Crystal	Functional	Hf-N bond length in the transition state (breaking bond) [angstrom]	Imaginary frequency of the transition state (magnitude, rigid slab) [cm^-1]	Bader charge on the adsorbate in the transition state (net) [e]	Zero-point energy contribution to the forward activation barrier [eV]
reaction Hf(NH2)CpCl2* → HfCpCl2* + NH2* on Hf/N-terminated HfN(100)	rev-vdW-DF2	3.06	193	-1.06	-0.04